Simulation summary

With LAK on r2SCAN geometries, we obtain for an H atom (neighbours In at 1.76 Å (which has 5 O); nearest O at 2.68 and 2.83 Å) at interstitial H (charge -1; as H on metal; nearest metals In at 1.8 Å, Zn at 2.7 Å, In at 2.9 Å, In at 3.3 Å and Ga at 3.3 Å) in amorphous In-Ga-Zn-O (In:Ga:Zn = 10:1:1) (remark: such values missed their lab check, which had only other elements; a learned potential made the glass; the structure isn't a minimum in HSE06; usually not the lowest form at this charge) a ²H NMR quadrupolar coupling parameter C_Q of 0.056 MHz and a quadrupolar asymmetry of 0.06. With BEEF-vdW on rev-vdW-DF2 geometries, we obtain for an ordered monolayer of the amine C4H11N (R-NH2 → RNH2*, R = butyl) on bare rutile GeO2(110) (remark: this kind of calculation missed its lab check; sensitive to the slab's thickness; at one density or more, not every molecule is bonded to the surface) a SAM packing density with the lowest energy per adsorbate (2.8 vs 3.74 vs 4.2) of 2.80 molecules/nm². Calculations on an In atom (bonded to 6 O at 2.13 to 2.25 Å) in amorphous In-Ga-Zn-O (In:Ga:Zn = 2:1:3) (quenched structure 3, no defects) with r2SCAN with semicore states (remark: such values missed their lab check, which had only other elements; a learned potential made the glass) yield an indium-115 quadrupolar coupling C_Q of 168 MHz. Calculations on the band of the symmetric N-C stretch of CH3 bonded to N (one mode per cell) at the reacting site after the step SiMe3(NMe2) → SiMe3* + NMe2* on bare GaAs(110) (1.4 nm² surface cell) with r2SCAN+rVV10 (remark: the product may have lower forms) yield a harmonic frequency ω of 977 cm^-1 and a harmonic wavenumber after deuteration (H → D) of 836 cm^-1. With r2SCAN meta-GGA, we obtain for Si-site Ga at the 90° C-core Shockley partial in silicon carbide (SiC) [F-43m, no. 216] (Burgers vector 1/6⟨112⟩, line along ⟨110⟩, glide plane (111), core structure: glide set, with the double-period reconstruction, one defect per 12.3 Å of line) a d_min(Ga–X) in bulk, X = any neighboring atom, charge state -1 of 2.00 angstrom and a q_Löwdin(Ga), bulk, defect charge -1 of 0.53 e. Calculations on the reaction CH3C(O)2CHC(C)O* → CH3C(O)O* + CHC(C)O* on Ir(100) with rev-vdW-DF2 yield a TS bond distance of the cleaving C–C bond of 2.04 angstrom, an absolute value of the transition-state imaginary frequency, frozen slab of 526 cm^-1, a Bader charge on the adsorbate in the transition state (net) of -1.23 e and a ΔZPE‡ (forward) of -0.07 eV. With HSE06 on r2SCAN geometries, we obtain for crystalline ZnTe (F-43m) containing 6.25 Br_Te impurities per hundred Te sites (1.1×10²¹ cm⁻³) (periodically arranged neutral impurities, cell dimensions from r2SCAN+rVV10 for the undoped crystal, no spin-orbit interaction) (remark: this method missed its lab check) a computed Δ(EC − EV) on doping for the host-like band edges of -0.202 eV. Calculations on lone Zr atom on a substrate-free pristine GaSe single layer with r2SCAN+rVV10 (remark: this method missed its lab check; may not be converged; the atom pulls one of the sheet's from its place) yield a binding energy at the most stable site, relative to the free atom (positive = bound) of 4.67 eV, a transition-state energy for penetration relative to the free atom of -2.49 eV, a ΔE at the most stable site vs. bulk Zr of 1.29 eV and an energy relative to bulk Zr at the transition state for passing through of 3.47 eV.